- LaZn2Ga2 (I4/mmm): r2SCAN V/N 19.5 Å³ per atom
- Cd$_{3}$Sb$_{2}$ (P4$_{2}$/nmc, #137): HSE06 computed min. direct gap 0.22 eV
- RbCr3O6 (C2/m): r2SCAN D$_{calc}$ 4.64 g cm⁻³, formation energy with respect to competing phases 61 meV per atom, energy of cohesion 5.06 eV/atom, DOS(E$_{F}$) 0.32 per eV per atom
- NaB2F7 (P21): PBE computed min. direct gap 7.96 eV